DFT results

Compound & Space group & System & Method & Remark & Result \\
\hline
CaF2 (111) surface & - & ligand transfer F* + Sn(acac)2 → acac* + SnF(acac), which hands acac to a top Ca atom (originally bonded to 7 F), surface area of 1.52 nm² per cell & r2SCAN+rVV10 & - & length of the new O-Ca bond in the product 2.28 Å \\
zinc-blende gallium arsenide & - & point defect C(i), total spin moment of 2 μB in the 0 charge state and 1 μB in the -1 charge state & HSE06 hybrid DFT & the spin is unsure; other motions may carry the capture; one vibration describes it poorly; such barriers missed their lab check, and real ones can be far lower & Marcus capture barrier (hole capture at charge -1) 0.19 eV \\
α-aluminum oxide & - & (C(Al) + Zn(Al)) complex, charge +1, spin 1/2, about C1 symmetry, nucleus: Al with 6 O at 1.83 to 1.99 Å, 1.83 Å from the atom with the most spin & r2SCAN on HSE06 geometries & the isotropic part lacks core polarization & isotropic ²⁷Al hyperfine coupling a -22.9 MHz; axial ²⁷Al hyperfine coupling b (A∥ = a + 2b) 0.94 MHz \\
glassy Nb2O5 & - & one triplet O2 molecule, at one cell's bottleneck, in a ring of 7 Nb and 7 O atoms, centred 2.05 Å from the nearest atom of the undisturbed glass, closest contact O to O 2.31 Å & rev-vdW-DF2 on r2SCAN+rVV10 geometries & not checked against measurements; a learned potential made the glass; bonds of the glass change; the search can miss sites where the gas takes an electron or reacts & barrier to permeation (highest point of the easiest path through the glass, relative to the free gas) 1.55 eV; barrier to diffusion (highest point of the easiest path through the glass, relative to the lowest site) 1.76 eV \\
zirconium (Zr) & P63/mmc, No. 194 & sheared along [-12-10] on (10-10), cell otherwise free to relax & r2SCAN meta-GGA & - & distance between the Zr-Zr neighbours that the load stretches most (at 0% shear strain) 3.246 Å; distance between the Zr-Zr neighbours that the load stretches most (at 1.4% shear strain) 3.267 Å; distance between the Zr-Zr neighbours that the load stretches most (at 3.5% shear strain) 3.299 Å; distance between the Zr-Zr neighbours that the load stretches most (at 5.2% shear strain) 3.330 Å; distance between the Zr-Zr neighbours that the load stretches most (at 6.1% shear strain) 3.346 Å; distance between the Zr-Zr neighbours that the load stretches most (at 7% shear strain) 3.363 Å \\
bare monoclinic HfO2(001) & - & surface O atom (bonded to O and 2 Hf; level with the adsorbate-free surface's top heavy atom; one of 2 alike) beside reacted F2 (split into 2 × F (on Hf)), coverage 0.95 per nm² & r2SCAN on r2SCAN+rVV10 geometries & the surface is metastable, as it has a lower form; other products may be lower; less sure, as electrons probably drifted into a level that the hole pulls down & Bader charge of O (with the core hole, counting its charge) -0.39 e \\
gas-phase protolysis Pt(CH3)3Cp + CH3CH2OH → Pt(CH3CH2O)(CH3)2Cp + CH4 & - & - & r2SCAN-D4//ωB97X-D3(BJ) & the same calculation in ωB97M-V missed its lab check on transition metals' reaction enthalpies & reaction enthalpy at 298 K 9.4 kJ/mol \\
elementary step cyclo[CCHCH(O)CHCH]* + O* -> cyclo[CCCHCH(O)CH]* + OH* on the Ir(100) surface & - & - & harmonic transition-state theory on optB88-vdW//rev-vdW-DF2 & the same calculation in rev-vdW-DF2 missed its lab check on barriers & log10 of the forward rate constant in s⁻¹ (200 °C, per site at unit coverages) 0.9; log10 of the forward rate constant in s⁻¹ (300 °C, per site at unit coverages) 3.0; log10 of the forward rate constant in s⁻¹ (400 °C, per site at unit coverages) 4.5; log10 of the backward rate constant in s⁻¹ (300 °C, per site at unit coverages) 2.4 \\
pristine (0001) face of beta-Si3N4 & - & band of the antisymmetric C-H stretch of CH3 bonded to Si (the lower in wavenumber of 2 such; one mode per cell) at the reacting site after the step SiMe3(NMe2) → SiMe3* + NMe2*, in-plane cell area of 1.5 nm² & rev-vdW-DF2 & such values missed their lab check in r2SCAN+rVV10; the product may have lower forms & harmonic wavenumber 2998 cm-1 \\
HfZrO4 & Pc & La on Zr's site next to Ti on Hf's site, polar orthorhombic phase, Hf and Zr in alternate (001) planes, charge 0, spin 1/2, about C1 symmetry & PBEsol on HSE06 geometries & a lower, rearranged state exists & net spin on all the Hf atoms 0.00 electrons; net spin on all the La atoms 0.02 electrons; net spin on all the O atoms 1.01 electrons; net spin on all the Ti atoms -0.02 electrons; net spin on all the Zr atoms -0.01 electrons \\
magnesium oxide (MgO) & Fm-3m, No. 225 & (F(O) + Sc(Mg)) complex, lowest-energy configuration for each charge state & HSE06 hybrid DFT & the supercell may bias an open shell's anisotropy; not checked against measurements & change in formation energy at a hydrostatic volume change of -1.5% (charge +1, Fermi level at the valence band top) 129 meV; change in formation energy at a hydrostatic volume change of +1.5% (charge +1, Fermi level at the valence band top) -125 meV; change in formation energy at -2% biaxial strain in the (001) plane in the most favourable orientation (charge +1, Fermi level at the valence band top) 248 meV; change in formation energy at +2% biaxial strain in the (001) plane in the most favourable orientation (charge +1, Fermi level at the valence band top) -221 meV; change in formation energy at -1% strain under uniaxial stress along [110] in the most favourable orientation (charge +1, Fermi level at the valence band top) 75 meV; change in formation energy at +1% strain under uniaxial stress along [110] in the most favourable orientation (charge +1, Fermi level at the valence band top) -26 meV \\
the aqueous oxidation of the Si-Ge bond of SiH2(GeH3)-GeH3 (a cluster model of SiGe) by H2O2 & - & 4 further explicit waters, etchant at 1 mol/L, an alternative to the lowest path found, multistep oxidation & ωB97M-V/C-PCM//B3LYP-D4 & this method missed its lab check; ωB97M-V's barriers for Ge and SiGe are far above those from measured etch rates & Gibbs energy barrier at 25 °C (largest rise from the reactants or any minimum reached first) 143.6 kJ/mol \\